Calculated properties

C4H4BaO6 [P2_12_12_1, #19] by r2SCAN+rVV10 -> conduction-band effective mass 4.40 m0
C34H18O20Sr5 [P-1, #2] by r2SCAN+rVV10 -> conduction-band effective mass 7.40 m0
MgBaS2 [P4/nmm, #129] by r2SCAN+rVV10 -> conduction-band effective mass 0.46 m0
MoTiMnO6 [P4_2nm, #102] by r2SCAN+U -> conduction-band effective mass 1.30 m0
Sm2PmRb3S6 [C2/m, #12] by r2SCAN+rVV10 -> conduction-band effective mass 0.55 m0
GeSe [I4/m, #87] by r2SCAN+rVV10 -> conduction-band effective mass 0.32 m0
Ga2SrO4 [P2_1, #4] by r2SCAN meta-GGA -> conduction-band effective mass 0.38 m0
TiCoF6 [R-3, #148] by r2SCAN+U -> conduction-band effective mass 42.00 m0